compound, space group, functional, B_0 [GPa]
Tm2O2S, P-3m1, r2SCAN meta-GGA, 139
Al1 Pt6 Ta1, P4/mmm, r2SCAN meta-GGA, 261
Ba8 Bi4 H2 O1, I4/mmm, r2SCAN+rVV10, 34
Y3GaN, Cmcm, r2SCAN meta-GGA, 86